First-principles data

compound & space group & case & theory & remark & result \\
\hline
F-terminated m-HfO$_2$($\bar{1}$11) (18.3 F nm⁻²) & - & surface O atom (bonded to 3 Hf; 3.2 Å below the adsorbate-free surface's top heavy atom; one of 2 alike) beside intact adsorbed Hf(NEtMe)4, surface concentration Γ = 0.76 nm⁻² & HSE06 ΔSCF on r²SCAN+rVV10 geometries & its lab check passed, but had no case like this; the surface is metastable, as it has a lower form; a bond of the surface opens & E$_B$(O 1s) (adsorbate-free surface E$_{vac}$ = 0, calibrated to one experimental line) 537.79 eV; O 1s binding energy shift relative to the substrate peak -0.15 eV \\
α-cristobalite SiO$_2$(101) with 4.9 Q³ silanols/nm² & - & Si atom (in a molecule with no bond to the surface; bonded to 3 O and C) of intact adsorbed Si(nPr)(OMe)3, surface concentration Γ = 0.61 nm⁻² & HSE06 ΔSCF on r²SCAN+rVV10 geometries & its lab check passed, but had no case like this & E$_B$(Si 2p3/2) (adsorbate-free surface E$_{vac}$ = 0, calibrated to one experimental line) 108.13 eV; Si 2p3/2 binding energy shift relative to the substrate peak -0.56 eV \\
alpha-Al$_2$O$_3$ & #167 & substitutional Ga impurity at the Al site next to a substitutional Si impurity at the Al site (GaAl–SiAl), charge 0, spin 1/2, about C3 symmetry, nucleus: O with 4 Al at 1.82 to 2.02 Å, 4.17 Å from the atom with the most spin, mean of 3 alike & hybrid DFT (HSE06) & this charge is never the stable one & ¹⁷O A-tensor eigenvalue of smallest magnitude -8.25 MHz; ¹⁷O HFC principal value A$_{ii}$ (second largest in magnitude) -8.29 MHz; largest-magnitude principal value of the ¹⁷O hyperfine tensor -10.3 MHz; core contribution to the ¹⁷O Fermi contact term 0.29 MHz \\